Calculated properties

| compound | system | method | remark | local s spin magnetization inside the PAW sphere [electrons] | α minus β p-electron population in the atom's PAW sphere [electrons] |
|---|---|---|---|---|---|
| low-density a-InGaZnO₄ model with ρ = 4.75 g·cm⁻³ | O atom (neighbours Ga at 1.91 Å (which has 4 O), Zn at 2.02 Å (4 O), In at 2.18 Å (4 O), In at 2.21 Å (5 O); 3.13 Å from the defect) at an O vacancy holding one H (charge 0; as H on metal; the missing O was bonded to 1 In, 1 Ga and 1 Zn; nearest metals In at 1.7 Å, Zn at 2.2 Å, Zn at 3.2 Å, In at 3.4 Å and Ga at 3.4 Å) | LAK on r2SCAN geometries | a learned potential made the glass; this form is never the stable one in HSE06 | 0.007 | 0.059 |